{"formula": "MoRu5Al4", "sg": "P4/mmm", "xc": "vdW-DF3-opt2", "remark": "doubtful: it includes the strain energy of another functional's geometry", "E_form [eV per atom]": -0.52}
{"formula": "La4IrIn3", "sg": "Pmm2", "xc": "r²SCAN", "E_form [eV per atom]": -0.63}